First-principles data

MgCd2S3 [Cmc2_1, no. 36], gap: HSE06, wavelength: 450, thickness: 500
functional: an independent-particle absorption spectrum (r2SCAN, shifted to HSE06's gap)
calculated height of the onset of absorption above the band gap: 0.02 eV
refractive index at 450 nm: 2.39
birefringence at 450 nm: 0.013